Computed values

Within r2SCAN+rVV10, antipolar Pbca-Hf₀.₅Zr₀.₅O₂ with 6.25% of the host cations replaced by magnesium and 3.12% of the oxygen sites left vacant to compensate (on a (001) polar-phase template at -2% epitaxial strain, in its own energetically favored orientation, one Hf₁₅Zr₁₅Mg₂O₆₂ quasirandom configuration) is found to have an average Bader charge of Mg of 1.77 e, an average Bader charge of Hf of 2.72 e, an average Bader charge of Zr of 2.68 e and an average Bader charge of O of -1.36 e.